Computed values

KAuSe in Cmcm, No. 63 was studied in DFT-r2SCAN, where its static relative permittivity equals 8.8. ZnZrNI3 in Pmmn was studied in r2SCAN+rVV10, where its minimum interband spacing to the next-higher band over near-edge electron states equals 1.67 eV, its minimum energy spacing between the highest and second-highest valence bands near the band edge equals 0.00 eV, its energy separation between the CBM and the opposite-spin conduction band edge equals 0.00 eV, its splitting between the spin-up and spin-down valence band maxima equals 0.00 eV and its electron effective mass averaged in the layer plane equals 0.30 m0. Within r2SCAN+D4, RhGa3 in Cmcm, No. 63 is found to have a net magnetization of 0.00 μB/atom. Li2LaAs2 in P-3m1, No. 164 was studied in DFT-r2SCAN, where its V/N equals 23.2 Å^3/atom. CaPdZn4 in P-6m2 (wavelength: 532, thickness: 10) was studied in PBEsol, for the best-conducting or the mean polarisation, where its lowest plasmon excitation energy (polarization-averaged or polarized along the best-conducting direction) equals 11.19 eV. Sr2PbO3 in Immm, No. 71 was studied in r2SCAN+rVV10, where its V/N equals 17.1 Å^3/atom. Within DFT-HSE06, MgIn2Se4 (magnesium indium selenide) in R-3m, No. 166 is found to have a ΔE_f of -0.89 eV atom⁻¹. Within DFT-r2SCAN, RbLiGeF6 in F-43m is found to have a static relative permittivity of 8.8. AlB2-type niobium diboride in P6/mmm, No. 191 was studied in DFT-r2SCAN, where its V/N equals 9.2 Å^3/atom. Within DFT-r2SCAN, RaBa3N in P63/mmc, No. 194 is found to have a V/N of 53.8 Å^3/atom. ordered Cs0.5K0.5Sn in C2/c, No. 15 (temperature: 300) was studied in Boltzmann equation in PET-MAD, on a structure that the potential relaxed and DFT didn't, where its relative weight of the Wigner coherence term in κ_lat at 300 K (BTE with an ML interatomic potential) equals 34 %, its relative weight of the four-phonon channel in the scattering of phonons that carry heat, from MLIP-based Boltzmann transport at 300 K equals 15 % and its phonon mean free path at 50% cumulative lattice thermal conductivity at 300 K (BTE, machine-learning potential) equals 6.6 nm. Within DFT-r2SCAN, NaLuRhH6 in F-43m, No. 216 is found to have a V/N of 9.1 Å^3/atom. Within DFT-r2SCAN, CuAuS in Cmme is found to have a V/N of 20.8 Å^3/atom. LaRh2Sn2 in P4/nmm was studied in DFT-PBEsol, where its calculated E_gap equals 0.00 eV. Within DFT-r2SCAN, Rb2UO4 (rubidium monouranate) in I4/mmm, No. 139 (remark: without LO-TO splitting) is found to have a highest phonon wavenumber at q = 0 (without LO–TO splitting) of 674 cm⁻¹. Within r2SCAN with independent particles and HSE06's gap, where absorption reaches 1 per μm, KY(TeO3)2 in Pnma, No. 62 (remark: 0.35 eV above the gap) is found to have an E(α = 1 μm⁻¹) of 4.59 eV.